DFT results

| compound | symmetry | case | functional | remark | result |
|---|---|---|---|---|---|
| YAG (yttrium aluminium garnet) | Ia$\bar{3}$d | As substitutional on Y | r²SCAN | - | Q$_{Bader}$(As), q = -2 0.68 e |
| clean GaSb(110) | - | reaction As (adatom) + Sb (top layer) → As (top layer) + Sb (adatom) (incorporation of an adatom), 1.58 nm² cell | r²SCAN+rVV10 | includes a rearrangement of the surface | q$_{Bader}$(As adatom) -0.34 e; Bader charge of As in the topmost layer -0.63 e |
| clean AlN (10$\bar{1}$0) | - | neutral As atom on N's site, A = 1.23 nm² per surface cell | r²SCAN+rVV10 | - | Bader charge of As in the topmost layer -2.11 e; net Bader charge on the As atom in the second atomic layer -2.18 e; net Bader charge of the arsenic atom in the fourth atomic layer -2.29 e; net atomic charge of As from Bader analysis, sixth layer -2.31 e |